{"formula": "(0001) surface of α-Al2O3, hydroxylated with 15.3 bridging OH per nm²", "case": "reaction O-AlH2(NMe3)* + H2O → O-AlH(OH)(NMe3)* + H2 (co-reactant's ligand exchange; following O-H* + AlH3(NMe3) → O-AlH2(NMe3)* + H2; the grafted Al is bonded to one O and one OH of the surface), 1.37 nm² cell", "xc": "r²SCAN+rVV10", "zero-point correction to the activation barrier (from the adsorbed state) [eV]": -0.12, "zero-point correction to the transition-state energy (relative to the separated reactants) [eV]": -0.02, "zero-point correction to the adsorption energy before reaction [eV]": 0.10, "zero-point correction to the reaction energy (from the separated reactants to the separated products) [eV]": -0.14}
{"formula": "α-cristobalite SiO2(101) with single silanols (one OH per surface Si) at 4.9 per nm²", "case": "reaction O-Co(C5H5)* + N2H4 → O-Co(NHNH2)* + CpH (co-reactant's ligand exchange; following O-H* + CoCp2 → O-Co(C5H5)* + CpH; the grafted Co is bonded to one O and one OH of the surface), 1.63 nm² cell", "xc": "r²SCAN+rVV10", "remark": "the reference surface isn't in its lowest form", "zero-point correction to the activation barrier (from the adsorbed state) [eV]": -0.17}